Relaxed structures from a DFT study of these cases:
- a Ge dangling bond (backed by two Si and one Ge) with N in place of the Ge near the interface of SiO2 on relaxed Si0.5Ge0.5(001)
- a Ge dangling bond (backed by two Si and one Ge) near the interface of SiO2 on relaxed Si0.5Ge0.5(001)

They can include metastable forms and reference structures, such as a clean host or a free molecule. Learned potentials proposed many of the starting structures, and made any amorphous part.

A periodic cell (Ge46H3NO72Si89, charge -1, net moment 1 μB), relaxed in HSE06:
211
Lattice="11.1006 0 0 0 11.1006 0 0.0499 0.6202 30.3851" pbc="T T T"
O 10.502 5.505 0.174
O 10.965 0.373 0.344
O 5.386 9.196 0.42
O 3.557 10.976 0.447
Ge 6.662 1.166 0.531
Ge 1.717 7.331 0.526
Si 4.722 4.808 0.734
Si 0.973 1.489 0.792
Si 6.635 6.321 0.776
Si 9.945 10.285 0.827
Si 9.537 4.449 0.937
Si 5.865 8.325 1.73
Si 2.729 0.347 1.817
Ge 5.653 2.943 1.929
Si 2.881 5.753 1.919
Ge 0.127 8.582 1.95
Si 8.25 0.172 2.065
Ge 10.996 3.038 2.132
Si 8.22 5.666 2.345
Ge 4.142 1.608 3.3
Si 1.476 4.393 3.332
Ge 4.257 7.21 3.257
Si 6.997 9.756 3.319
Si 1.555 9.927 3.309
Ge 9.753 7.195 3.375
Ge 9.614 1.58 3.483
Si 6.958 4.182 3.564
Ge 0.061 0.14 4.717
Ge 5.55 0.099 4.657
Si 2.809 3.009 4.728
Ge 0.056 5.735 4.741
Si 2.878 8.567 4.716
Ge 5.538 5.698 4.754
Si 8.389 8.544 4.786
Si 8.347 2.94 4.945
Ge 1.456 1.581 6.116
Ge 7.018 7.096 6.13
Ge 1.486 7.153 6.109
Si 4.179 9.911 6.141
Ge 6.949 1.479 6.172
Si 4.136 4.356 6.155
Si 9.755 4.369 6.18
Si 9.748 9.903 6.151
Si 2.818 0.174 7.527
Ge 0.065 2.99 7.535
Ge 5.569 2.978 7.526
Si 2.791 5.718 7.526
Si 8.372 5.71 7.547
Ge 0.064 8.548 7.533
Ge 5.599 8.542 7.506
Si 8.368 11.228 7.54
Ge 4.156 1.597 8.948
Ge 9.733 1.562 8.904
Si 7.011 4.333 8.917
Si 1.454 4.36 8.924
Ge 4.178 7.119 8.897
Ge 9.726 7.134 8.928
Si 1.474 9.908 8.929
Si 6.997 9.893 8.914
Si 2.821 3.046 10.332
Si 8.386 2.974 10.289
Ge 0.028 5.688 10.309
Ge 5.586 5.703 10.299
Si 2.83 8.523 10.301
Si 8.335 8.547 10.29
Ge 0.057 11.269 10.318
Ge 5.604 11.274 10.31
Si 9.684 9.909 11.648
Ge 1.48 1.62 11.707
Ge 7.036 1.6 11.711
Si 9.723 4.319 11.699
Si 4.173 4.403 11.749
Ge 1.469 7.079 11.691
Ge 6.989 7.131 11.695
Si 4.192 9.892 11.67
Si 8.338 5.678 13.04
Ge 11.05 8.472 12.956
Si 2.848 11.264 13.029
Ge 0.071 3.033 13.132
Ge 5.615 3.035 13.089
Ge 5.585 8.554 13.102
Si 8.389 11.27 13.093
Si 2.823 5.749 13.201
Si 1.33 9.897 14.21
Ge 4.304 1.507 14.435
Ge 9.738 7.007 14.42
Ge 9.738 1.615 14.494
Si 6.949 4.465 14.507
Si 7.031 9.903 14.462
Si 1.513 4.308 14.61
Ge 4.08 7.309 14.606
Si 8.339 3.07 15.805
Si 8.405 8.478 15.755
Si 2.673 8.934 15.842
Ge 0.105 11.226 15.777
Si 2.871 2.76 15.89
Ge 5.522 5.867 15.944
Ge 5.564 11.106 15.948
Ge 0.137 5.802 15.97
N 3.308 10.417 16.441
Si 2.213 0.556 16.87
Si 10.201 9.418 16.953
Si 7.142 1.538 17.096
Si 0.924 7.849 17.12
Si 4.248 4.224 17.169
Si 6.977 7.318 17.237
Ge 9.86 4.206 17.309
H 10.834 3.118 17.782
O 8.37 0.957 18.067
O 7.69 6.258 18.236
O 6.344 8.46 18.247
Si 5.552 2.653 18.349
O 3.288 5.019 18.291
O 2.042 0.549 18.529
O 9.771 9.856 18.495
O 4.429 1.548 18.805
O 1.093 7.654 18.772
Si 8.834 5.483 19.059
Si 8.871 11.008 19.177
Si 2.965 1.483 19.461
O 2.215 2.91 19.476
Si 2.375 4.492 19.515
O 0.907 5.142 19.461
O 9.885 6.589 19.631
O 6.184 3.19 19.746
Si 6.486 9.108 19.716
Si 0.386 6.636 19.802
O 7.527 10.338 19.799
O 5.016 9.598 20.227
O 9.784 0.654 20.316
O 8.119 4.815 20.366
Si 6.674 4.254 20.824
O 6.999 7.998 20.803
O 3.012 4.893 20.942
O 5.56 5.422 20.933
O 3.171 1.034 20.994
O 3.801 7.398 21.022
O 0.755 6.997 21.331
Si 4.131 5.89 21.501
Si 4.233 8.894 21.463
Si 10.399 11.4 21.773
O 2.95 9.735 21.952
O 10.021 9.855 22.009
O 0.899 11.503 22.003
O 6.815 3.481 22.231
Si 2.494 11.282 22.168
Si 6.774 8.019 22.405
O 5.329 8.721 22.672
O 9.681 1.209 22.895
Si 0.472 6.778 22.894
O 6.843 6.533 23.019
O 4.071 5.823 23.116
O 7.916 8.848 23.151
O 11.003 5.313 23.269
Si 9.497 9.042 23.282
O 10.384 7.727 23.389
O 3.043 0.634 23.628
Si 6.464 3.078 23.744
O 1.823 7.041 23.741
O 5.108 2.224 23.865
Si 9.204 1.91 24.261
O 7.61 2.092 24.29
Si 3.143 6.332 24.337
O 9.892 3.337 24.364
Si 10.084 4.905 24.534
Si 7.096 5.915 24.49
O 6.381 4.461 24.601
O 8.681 5.692 24.642
Si 4 1.394 24.691
O 9.667 9.8 24.661
O 2.779 5.055 25.24
O 3.933 7.4 25.252
O 3.114 2.473 25.495
O 9.618 1.089 25.586
O 6.515 6.975 25.581
O 4.664 11.508 25.811
O 10.861 5.191 25.915
Si 10.105 10.691 25.883
O 0.617 10.632 26.031
Si 3.168 3.882 26.261
Si 5.165 7.566 26.288
O 5.218 9.121 26.747
O 4.59 4.139 26.982
Si 4.477 10.526 27.1
O 9.446 10.103 27.238
O 2.884 10.314 27.307
Si 1.404 10.909 27.417
O 2.126 3.846 27.467
Si 10.606 5.076 27.494
O 4.936 6.672 27.616
O 1.317 1.384 27.693
O 9.108 5.583 27.852
O 10.785 3.541 28.025
Si 5.15 5.143 28.112
O 0.585 6.052 28.214
Si 1.146 2.869 28.266
O 6.704 4.729 28.272
O 5.011 11.126 28.529
Si 10.15 9.657 28.618
O 0.604 10.146 28.596
O 10.211 8.074 28.845
Si 7.973 5.415 28.985
O 4.42 5.015 29.55
Si 0.199 7.025 29.452
H 7.439 2.304 29.68
O 7.441 6.806 29.664
O 1.547 2.856 29.822
O 9.332 10.334 29.827
O 8.586 4.458 30.158
Si 5.064 11.262 30.172
H 2.791 8.944 30.366

A periodic cell (Ge46H3NO72Si89, charge -2), relaxed in HSE06:
211
Lattice="11.1006 0 0 0 11.1006 0 0.0499 0.6202 30.3851" pbc="T T T"
O 10.479 5.507 0.161
O 10.959 0.366 0.335
O 5.379 9.185 0.412
O 3.548 10.965 0.442
Ge 6.652 1.158 0.528
Ge 1.706 7.323 0.525
Si 4.715 4.798 0.729
Si 0.966 1.481 0.789
Si 6.627 6.311 0.773
Si 9.941 10.279 0.828
Si 9.529 4.443 0.934
Si 5.857 8.316 1.727
Si 2.721 0.339 1.815
Ge 5.641 2.934 1.929
Si 2.874 5.745 1.915
Ge 0.118 8.574 1.952
Si 8.243 0.166 2.061
Ge 10.989 3.033 2.127
Si 8.21 5.657 2.343
Ge 4.133 1.597 3.301
Si 1.469 4.386 3.329
Ge 4.249 7.202 3.253
Si 6.99 9.748 3.313
Si 1.547 9.919 3.308
Ge 9.743 7.185 3.377
Ge 9.605 1.574 3.48
Si 6.948 4.173 3.564
Ge 0.05 0.132 4.716
Si 2.798 3.001 4.727
Ge 0.049 5.726 4.742
Si 2.868 8.558 4.713
Ge 5.547 11.189 4.656
Ge 5.527 5.689 4.754
Si 8.378 8.536 4.785
Si 8.337 2.931 4.944
Ge 1.442 1.575 6.115
Ge 1.477 7.145 6.112
Ge 7.005 7.089 6.129
Si 4.172 9.9 6.135
Ge 6.94 1.472 6.176
Si 4.124 4.348 6.157
Si 9.745 4.36 6.178
Si 9.737 9.895 6.151
Si 2.813 0.167 7.514
Ge 0.049 2.98 7.54
Ge 5.556 2.972 7.53
Si 2.779 5.708 7.532
Si 8.361 5.702 7.542
Ge 0.055 8.541 7.534
Ge 5.581 8.527 7.509
Si 8.357 11.218 7.545
Ge 9.724 1.549 8.915
Ge 4.137 1.589 8.948
Si 1.44 4.349 8.93
Si 7 4.329 8.917
Ge 4.166 7.101 8.912
Ge 9.712 7.125 8.924
Si 1.481 9.9 8.919
Si 6.974 9.886 8.911
Si 2.805 3.036 10.341
Si 8.363 2.963 10.289
Ge 5.576 5.683 10.32
Ge 11.113 5.681 10.31
Si 2.822 8.518 10.308
Si 8.313 8.535 10.277
Ge 0.077 11.261 10.311
Ge 5.578 11.264 10.312
Si 9.684 9.9 11.601
Ge 1.485 1.605 11.735
Ge 6.998 1.6 11.709
Si 9.704 4.309 11.694
Ge 1.457 7.073 11.691
Ge 6.966 7.138 11.704
Si 4.176 9.886 11.691
Si 4.162 4.373 11.774
Ge 11.018 8.464 12.934
Si 8.306 5.662 13.03
Si 8.393 11.261 13.022
Ge 0.056 3.028 13.13
Ge 5.552 2.966 13.149
Ge 5.596 8.585 13.132
Si 2.851 11.256 13.083
Si 2.821 5.752 13.204
Si 1.269 9.902 14.201
Ge 9.716 6.986 14.402
Si 7.067 9.974 14.445
Ge 9.672 1.624 14.454
Si 6.908 4.454 14.497
Ge 4.34 1.391 14.585
Si 1.515 4.291 14.601
Ge 4.051 7.34 14.617
Si 8.371 8.469 15.705
Ge 11.1 11.232 15.749
Si 8.3 3.073 15.795
Si 2.823 2.724 15.915
Ge 0.108 5.764 15.947
Ge 5.478 5.858 15.934
Si 2.535 8.897 15.853
Ge 5.621 10.913 16.117
N 3 10.338 16.568
Si 2.04 0.543 16.924
Si 10.144 9.394 16.925
Si 7.147 1.504 17.053
Si 0.836 7.796 17.096
Si 4.21 4.205 17.163
Si 6.955 7.306 17.204
Ge 9.849 4.173 17.268
H 10.827 3.093 17.751
O 8.378 1.01 18.096
O 7.697 6.237 18.178
Si 5.517 2.605 18.298
O 3.291 5.019 18.318
O 6.351 8.421 18.263
O 9.735 9.851 18.471
O 1.898 0.613 18.588
O 4.365 1.509 18.734
O 1.025 7.636 18.755
Si 8.814 5.438 19.011
Si 8.864 11.018 19.16
Si 2.932 1.484 19.456
Si 2.372 4.505 19.538
O 0.894 5.132 19.476
O 2.231 2.927 19.551
O 9.843 6.534 19.649
O 6.084 3.129 19.744
Si 6.494 9.105 19.706
Si 0.343 6.617 19.794
O 7.524 10.342 19.794
O 5.029 9.598 20.232
O 9.79 0.632 20.317
O 8.073 4.744 20.293
Si 6.634 4.201 20.778
O 7.01 7.999 20.804
O 5.551 5.396 20.925
O 3.196 1.012 20.983
O 2.982 4.929 20.974
O 3.821 7.401 21.035
O 0.715 7.01 21.322
Si 4.139 5.89 21.505
Si 4.251 8.897 21.466
Si 10.413 11.388 21.763
O 2.963 9.725 21.966
O 10.04 9.845 22.026
O 0.912 11.495 21.995
O 6.806 3.454 22.203
Si 2.507 11.275 22.155
Si 6.784 8.016 22.399
O 5.345 8.726 22.681
O 9.707 1.203 22.893
Si 0.469 6.777 22.884
O 6.846 6.526 23.008
O 4.1 5.822 23.126
O 7.93 8.829 23.157
O 10.993 5.314 23.262
Si 9.506 9.038 23.294
O 10.408 7.734 23.432
O 3.043 0.631 23.624
Si 6.468 3.062 23.717
O 1.833 7.022 23.717
O 5.109 2.216 23.863
Si 9.207 1.906 24.246
O 7.611 2.07 24.264
Si 3.148 6.322 24.328
O 9.873 3.344 24.358
Si 10.077 4.91 24.528
Si 7.092 5.906 24.475
O 6.397 4.443 24.581
O 8.678 5.703 24.648
Si 4 1.386 24.684
O 9.644 9.808 24.673
O 2.777 5.044 25.231
O 3.916 7.394 25.261
O 3.116 2.463 25.495
O 9.623 1.102 25.584
O 6.499 6.957 25.571
O 4.663 11.5 25.807
O 10.859 5.187 25.909
Si 10.1 10.701 25.884
O 0.611 10.629 26.028
Si 3.169 3.875 26.254
Si 5.157 7.556 26.283
O 5.217 9.112 26.742
O 4.591 4.137 26.971
Si 4.474 10.517 27.095
O 9.441 10.121 27.243
O 2.881 10.304 27.298
Si 1.403 10.904 27.411
O 2.129 3.841 27.463
Si 10.603 5.068 27.488
O 4.934 6.667 27.617
O 1.323 1.379 27.685
O 9.105 5.572 27.848
O 10.786 3.532 28.016
Si 5.148 5.137 28.108
O 0.581 6.042 28.212
Si 1.149 2.863 28.261
O 6.701 4.722 28.266
O 5.003 11.118 28.524
Si 10.149 9.657 28.616
O 0.603 10.146 28.594
O 10.211 8.072 28.822
Si 7.97 5.406 28.983
Si 0.191 7.022 29.445
O 4.415 5.002 29.542
H 7.424 2.293 29.673
O 7.437 6.797 29.66
O 1.543 2.847 29.817
O 9.329 10.321 29.828
O 8.58 4.447 30.153
Si 5.056 11.253 30.17
H 2.779 8.934 30.357
